Crystal & System & Method & Remark & Result \\
\hline
Σ21 (4-21)[11-2] symmetric tilt grain boundary in rock-salt TiN & - & DFT (PBEsol) & not checked against measurements & ideal work of separation 2.96 J/m2 \\
Sn-doped InGaZnO4 (R3m, 6.25% of Ga sites, 7.7×10²⁰ cm⁻³) & crystal with Ga and Zn in separate layers, periodic array of neutral dopants, at the undoped r2SCAN lattice, no spin-orbit coupling & r2SCAN meta-GGA & not checked against measurements & band velocity at E_F normalised to the undoped value after correction for band folding by the dopant array 1; Fermi-surface spectral weight of the unfolded band 93 %; contribution of tin orbitals to the band on the Fermi surface (FS) 4.6 %; fraction of the band on the replaced host atom prior to doping, at the Fermi surface 1.0 % \\
amorphous InGaZnO_x (In/Ga/Zn molar ratio 5/1/6) & Zn atom (bonded to 3 O; 3.27 Å from the defect) at an O vacancy holding one H (charge +1; as H on metal; the missing O was bonded to 1 In, 1 Ga and 1 Zn; nearest metals Ga at 1.8 Å, Zn at 2.0 Å, In at 2.5 Å, Zn at 3.3 Å and In at 3.8 Å) & r2SCAN meta-GGA & such values missed their lab check; a learned potential made the glass & ⁶⁷Zn NMR quadrupolar coupling parameter C_Q 50.1 MHz; EFG asymmetry parameter η 0.23 \\
dissociative electron attachment to gas-phase CH2NH2 producing NH2⁻ and CH2 & parent molecule: aminomethyl radical & B2GP-PLYP-D3(BJ)//ωB97X-D3(BJ) & not checked against measurements & thermochemical threshold E_th(0 K) 3.66 eV \\